Calculated properties

We ran r²SCAN+rVV10 on Ru₄Si₃(001) [Pnma] on MgI₂(0001) [P3̄m1] and found that its closest atomic contact across the interface is 2.87 angstrom and its interface dipole potential step ΔV is 0.948 eV.
We ran r²SCAN+rVV10 on KCl(100) [Fm3̄m] on BaAu₂O₄(112) [I4₁/a] and found that its closest atomic contact across the interface is 2.34 angstrom.
We ran r²SCAN+rVV10 on GaSb(110) [F4̄3m] on BaPdS₂(110) [Cmcm] and found that its work of separation W_sep is 0.422 J/m2, its closest atomic contact across the interface is 2.53 angstrom and its interface dipole potential step ΔV is 1.33 eV.
When the YB₁₂(110) [Fm3̄m]/LiCl(100) [Fm3̄m] contact, coincidence cell 2 is calculated with r²SCAN+rVV10 with HSE06 band edges (remark: this method failed a lab check: a barrier's change between two metals on one substrate), the Schottky barrier to the conduction band is 4.42 eV and the Schottky barrier to the valence band is 3.47 eV.
We ran r²SCAN+rVV10 on KZnF₃(110) [Pm3̄m] on GaP(110) [F4̄3m] and found that its work of separation W_sep is 0.991 J/m2, its closest atomic contact across the interface is 1.95 angstrom and its interface dipole potential step ΔV is 0.976 eV.
When Si0.65625Ge0.34375/Si0.40625Ge0.59375 on Si0.5Ge0.5(001) is calculated with HSE06 + SOC, the conduction band lineup (second layer measured from the first layer) is 0.231 eV, the valence band lineup (first layer measured from the second layer) is -0.192 eV, the calculated Eg(first layer) is 0.916 eV and the calculated Eg(second layer) is 0.955 eV.
We ran r²SCAN+rVV10 on CoSn₂(101) [I4/mcm] on Ba₂ZrO₄(001) [I4/mmm] and found that its closest atomic contact across the interface is 2.20 angstrom and its interface dipole potential step ΔV is 2.64 eV.
When Fm-3m SrO(100) on Fm-3m CaO(100) is calculated with r²SCAN+rVV10, the work of separation W_sep is 0.531 J/m2, the closest atomic contact across the interface is 2.53 angstrom and the interface dipole potential step ΔV is 0.0216 eV.
When SrCl₂(110) [Fm3̄m]/ZrO₂(110) [Pca2₁] is calculated with r²SCAN+rVV10 with HSE06 band edges, the valence band lineup (film measured from the substrate) is -0.566 eV and the conduction band lineup (film measured from the substrate) is 0.580 eV.
When orthorhombic PTi₃ [Pnma] is calculated with GGA-PBEsol, the bulk modulus B0 is 151 GPa.
We ran r²SCAN+rVV10 with HSE06 band edges on BaHI(001) [P4/nmm]/SiO₂(101̄1) [P3₂21], coincidence cell 2 and found that its valence band lineup (film measured from the substrate) is 3.33 eV and its conduction band lineup (film measured from the substrate) is -1.05 eV.
We ran r²SCAN+rVV10 on PtSn(101̄1) [P6₃/mmc] on TiO₂(100) [P4₂/mnm] and found that its closest atomic contact across the interface is 2.06 angstrom and its interface dipole potential step ΔV is -0.606 eV.
When MgSiN₂(010) [Pna2₁] on CuInSe₂(101) [I4̄2d] is calculated with r²SCAN+rVV10, the work of separation W_sep is 0.964 J/m2, the closest atomic contact across the interface is 1.85 angstrom and the interface dipole potential step ΔV is -0.620 eV.
When CdTe(111)B [F4̄3m] on Al₂O₃(0001) [R3̄c], coincidence cell 2 is calculated with r²SCAN+rVV10, the work of separation W_sep is 1.08 J/m2, the closest atomic contact across the interface is 2.26 angstrom and the interface dipole potential step ΔV is -1.03 eV.
When I4/mmm HfH2(112) on F-43m ZnS(110), fit 2 is calculated with r²SCAN+rVV10 with HSE06 band edges (remark: this method failed a lab check: a barrier's change between two metals on one substrate), the Schottky barrier to the conduction band is 1.39 eV and the Schottky barrier to the valence band is 2.01 eV.
When the LaₓBi₁₋ₓScO₃ (x = 0.5)–KₓNa₁₋ₓSbO₃ (x = 0.5) heterointerface, (001) orientation, at the in-plane lattice constant of GdScO₃ is calculated with a dielectric-dependent hybrid + SOC (remark: this method failed a lab check: barrier for electrons), the conduction band lineup (second layer measured from the first layer) is -3.08 eV.
When Na(110) on Hf-ended SrHfO3(101) (orthorhombic perovskite structure) is calculated with r²SCAN+rVV10, the interfacial spacing d is 2.00 angstrom.
We ran r²SCAN+rVV10 on P-3m1 PdTe2(0001) on P212121 ZnO2H2(001) (remark: this method failed a lab check: work of separation) and found that its work of separation W_sep is 0.410 J/m2.
We ran r²SCAN+rVV10 on NdSb(100) [Fm3̄m] on CaO(100) [Fm3̄m] and found that its closest atomic contact across the interface is 2.34 angstrom and its interface dipole potential step ΔV is 1.67 eV.
We ran r²SCAN on Y3MgOs2Ir2 [P4/mmm] and found that its bulk modulus B0 is 135 GPa.
When HfO₂(101̄) [P2₁/c]/AlInN₂(110) [Pmc2₁] [wurtzite (10-10)] is calculated with r²SCAN+rVV10 with HSE06 band edges, the valence band lineup (film measured from the substrate) is -1.28 eV and the conduction band lineup (film measured from the substrate) is 1.87 eV.
When Se(101̄0) [P3₁21] on As₂O₅(110) [P2₁2₁2₁], coincidence cell 2 is calculated with r²SCAN+rVV10, the work of separation W_sep is 0.357 J/m2, the closest atomic contact across the interface is 1.64 angstrom and the interface dipole potential step ΔV is -1.85 eV.
When the Au(111) [Fm3̄m]/K₂PdCl₆(111) [Fm3̄m] contact is calculated with r²SCAN+rVV10 with HSE06 band edges (remark: this method failed a lab check: a barrier's change between two metals on one substrate), the Schottky barrier to the conduction band is 0.277 eV and the Schottky barrier to the valence band is 1.86 eV.
When Ag(111) [Fm3̄m] on Na₃Sb(0001) [P6₃/mmc] is calculated with r²SCAN+rVV10, the closest atomic contact across the interface is 2.64 angstrom and the interface dipole potential step ΔV is 2.18 eV.